DFT results

Task: estimate the RPBE//rev-vdW-DF2 result for Ru(cymene)(chd) adsorbed on Ru(0001) precovered with 5.7 NH per nm² (1.59 nm² cell, chd: 1,3-cyclohexadiene, cymene: p-cymene) (remark: the same calculation in rev-vdW-DF2 missed its lab check on clean surfaces; it binds differently on the clean surface).
Answer: ΔE_ads relative to the clean surface (positive = weaker adsorption) -0.61 eV

Q: What does optB88-vdW//rev-vdW-DF2 give for Rh(C2H4)2(acac) adsorbed on Rh(111) precovered with 15.9 Si per nm² (1.57 nm² cell, acac: acetylacetonate) (remark: the same calculation in rev-vdW-DF2 missed its lab check on clean surfaces; it may split as it lands; it binds differently on the clean surface)?
A: The ΔE_ads relative to the clean surface (positive = weaker adsorption) is 1.28 eV.

Task: estimate the optB88-vdW//rev-vdW-DF2 result for Si2H6(ads) on TiSi2(111) (C54 phase, Si-terminated, precovered with CH3CH(CH3)O at 4.4 × 10¹⁴ cm⁻²) (surface cell area 1.36 nm²) (remark: the same calculation in rev-vdW-DF2 missed its lab check on clean surfaces; the surface itself rearranges; the layer rearranges into a lower form than its reference; an adsorbed state may be short-lived; the search may have missed a lower arrangement of the layer; it binds differently on the clean surface).
Answer: ΔE_ads relative to the clean surface (positive = weaker adsorption) 0.17 eV

Task: estimate the RPBE//rev-vdW-DF2 result for SiHI2 on the Ni/Si-terminated NiSi(111) surface at an initial Si adatom coverage of 2.6 nm⁻² (surface cell area 1.16 nm²) (remark: the same calculation in rev-vdW-DF2 missed its lab check on clean surfaces; an adsorbed state may be short-lived).
Answer: ΔE_ads relative to the clean surface (positive = weaker adsorption) 0.13 eV

Task: estimate the RPBE//rev-vdW-DF2 result for COOH adsorbed on Ir(111) precovered with 1.9 (MeCp) per nm² (1.61 nm² cell) (remark: the same calculation in rev-vdW-DF2 missed its lab check on clean surfaces; the clean surface's cell may differ in width).
Answer: ΔE_ads relative to the clean surface (positive = weaker adsorption) 0.21 eV

Task: estimate the rev-vdW-DF2 result for hydrogen adatom on hydrogen-precovered molybdenum (321) (7.8 × 10¹⁴ preadsorbed atoms/cm²) (surface cell area 1.67 nm²) (remark: this method missed its lab check on clean surfaces; the clean surface's cell may differ in width).
Answer: ΔE_ads relative to the clean surface (positive = weaker adsorption) 0.07 eV

Q: What does rev-vdW-DF2 give for Ni(Me-amd) adsorbed on Al/Ni-terminated NiAl(110) precovered with 4.9 CN per nm² (1.64 nm² cell, Me-amd: N,N'-dimethylacetamidinate) (remark: this method missed its lab check on clean surfaces; the clean surface's cell may differ in width; it binds differently on the clean surface)?
A: The ΔE_ads relative to the clean surface (positive = weaker adsorption) is -0.72 eV.

Task: estimate the RPBE//rev-vdW-DF2 result for Sc(CH3NC(CH3)NCH2) adsorbed on Al/Sc-terminated Al3Sc(111) precovered with 12.1 N per nm² (surface cell area 1.16 nm²) (remark: the same calculation in rev-vdW-DF2 missed its lab check on clean surfaces; the surface itself rearranges; the layer rearranges into a lower form than its reference; the layer has a lower arrangement that the search missed; may include a further rebuilding of the surface; it binds differently on the clean surface).
Answer: ΔE_ads relative to the clean surface (positive = weaker adsorption) -2.86 eV

Task: estimate the RPBE//rev-vdW-DF2 result for SiH2Cl adsorbed on the silicon-terminated (112) face of tetragonal MoSi2 already covered with 14.5 fluorine atoms per square nanometer (surface cell area 1.24 nm²) (remark: the same calculation in rev-vdW-DF2 missed its lab check on clean surfaces; the surface itself rearranges; the layer rearranges into a higher form than its reference, and a lower one may exist; an adsorbed state may be short-lived; the layer has a lower arrangement that the search missed; may include a further rebuilding of the surface).
Answer: ΔE_ads relative to the clean surface (positive = weaker adsorption) 1.43 eV

Task: estimate the RPBE//rev-vdW-DF2 result for RuO4 adsorbed on Al-terminated RuAl(100) precovered with 22.3 Ru per nm² (1.07 nm² cell) (remark: the same calculation in rev-vdW-DF2 missed its lab check on clean surfaces; the program warned about an electronic state; it may split as it lands; the surface itself rearranges; the layer is metastable).
Answer: ΔE_ads relative to the clean surface (positive = weaker adsorption) -0.43 eV

Q: What does rev-vdW-DF2 give for AlI3 adsorbed on Al/Rh-terminated RhAl(110) precovered with 2.8 Me-amd per nm² (1.77 nm² cell, Me-amd: N,N'-dimethylacetamidinate) (remark: this method missed its lab check on clean surfaces; it may split as it lands; an adsorbed state may be short-lived; the clean surface's cell may differ in width)?
A: The ΔE_ads relative to the clean surface (positive = weaker adsorption) is 0.52 eV.